formula & symmetry & method & remark & energy relative to the P$\bar{6}$ ordering [meV per atom] \\
\hline
hexagonal Zr$_{3}$IrCoNiAl$_{3}$ & P$\bar{6}$2m & DFT (LDA) & doubtful: it includes the strain energy of another functional's geometry & 0.843 \\